We ran B2GP-PLYP-D3(BJ)//ωB97X-D3(BJ) on the gas-phase dissociative ionization e⁻ + ZnH(vinyl) → ZnH⁺ + C2H3 + 2 e⁻ (remark: not checked against measurements) and found that its thermochemical threshold at 0 K is 11.32 eV.

When CH3NCH2* → CH3NCH* + H* on the Si-terminated CoSi2(111) surface is calculated with RPBE//rev-vdW-DF2, the intrinsic activation energy of the surface step, from the adsorbed reactant is 0.65 eV and the TS energy vs. gas-phase reactant is 0.11 eV.

We ran LAK on r2SCAN geometries on an O atom (bonded to 1 In, 1 Ga and 1 Zn; 3.17 Å from the defect) at an O vacancy holding two H (charge 0; as two H on metals; the missing O was bonded to 2 In and 2 Zn; nearest metals In at 1.9 Å, In at 2.2 Å, Zn at 2.3 Å, Zn at 2.3 Å and Ga at 3.4 Å) in underdense amorphous InGaZnO4 of density 5.24 g/cm³ (remark: such values missed their lab check; a learned potential made the glass; the sign means little, as η is near 1) and found that its oxygen-17 quadrupolar coupling C_Q is -2.57 MHz.

We ran r2SCAN+rVV10 + harmonic transition-state theory on rescaled rev-vdW-DF2 geometries and vibrations on S in-diffusion at Si-terminated tetragonal MoSi2(112) (starting at the energetically preferred surface site and ending at the preferred site in the first 2.15 Å below the surface, 1.2 S atoms/nm²) (remark: not checked against measurements; rough, as the saddle is mainly a motion of other atoms; the saddle leads to a state with a displaced host atom) and found that its log10 of the rate coefficient in 1/s at 200 °C is -49.3, its log10 of the rate coefficient in 1/s at 300 °C is -38.5 and its log10 of the rate coefficient in 1/s at 400 °C is -30.9.